Calculated properties

Calculations on substitutional In on the Sn site (In_Sn) (site 1 of 4) in Sn2SSe3 [P3m1, #156] (1 in 12) with TM (remark: doubtful: it includes the strain energy of another functional's geometry) yield a substitutional energy of 0.68 eV.

Calculations on CrFe2Ga intermetallic [F-43m, #216] with PBEsol+DMFT yield a largest persistent d-electron local moment in the paramagnet of 2.269 Bohr magnetons and an instantaneous d-shell moment (maximum over sites) of 2.737 Bohr magnetons.

With hybrid DFT (HSE06), we obtain for substitutional Bi on the Pb site (Bi_Pb) (site 2 of 7) in Pb7S3Se3Te [P1, #1] (1 in 14) a calculated widest gap in the density of states around EF of 0.814 eV and a calculated energy separation between the highest filled and lowest empty states of 0.000 eV.

Calculations on the (010) surface of RuIrCo4 [Amm2] (7.8 Å film) with SevenNet-0 (machine-learned potential) yield a γ_surf of 2.63 J m-2.

With DD-RSH-CAM, we obtain for substitutional Lu on the Sn site (Lu_Sn) in tin sulfide SnS2 [I41/amd, #141] (1 in 8) (remark: doubtful) a net spin magnetisation per cell of 0.000 Bohr magnetons and a highest spin moment of any atom of 0.000 Bohr magnetons.

With r2SCAN+D3(BJ), we obtain for ScMoO4F [C2/m] (remark: doubtful: it relaxed to a cell whose proportions differ from the given one's by over 8%) a reciprocal of the direction-averaged inverse hole effective mass of 3.458 m_e.

Calculations on the (11-20) facet of BaPdCuGa intermetallic [R3m, #160] (8.7 Å film) with TM (remark: doubtful: it includes the strain energy of another functional's geometry) yield a γ_surf of 1.05 J m-2.

With hybrid DFT (HSE06), we obtain for substitutional Fe on the Ir site (Fe_Ir) in zirconium iridium phosphide ZrIrP [P31m, #157] (1 in 9) an electronic DOS in a window of about ±0.4 eV centered on the Fermi energy of 0.323 states/eV per atom, a spin polarization around the Fermi energy of 1.96 %, a net spin magnetisation per cell of 3.702 Bohr magnetons and a highest spin moment of any atom of 2.788 Bohr magnetons.

Calculations on the (1 1 0) facet of Y6AsN2S2 [C2/m, #12] (10.6 Å film) with DFT (LDA) (remark: doubtful: it includes the strain energy of another functional's geometry) yield a γ_surf of 1.28 J m-2.

With DFT (PBEsol), we obtain for the (1 1 0) facet of TiAuZn2 intermetallic [F-43m, #216] (8.8 Å film) a γ_surf of 1.42 J m-2.

With mBEEF, we obtain for a neutral Ga vacancy (12-fold site) in Rh2Ga5 [P-1] (28-atom cell) an electronic DOS in a window of about ±0.4 eV centered on the Fermi energy of 0.245 states/eV per atom.

Calculations on PtNi3 intermetallic [C2/m, #12] with hybrid DFT (HSE06) yield a magnetization M of 0.77 μB/atom. In experiments on Ni0.75Pt0.25 (alloy), the saturation moment per atom is 0.44 μB.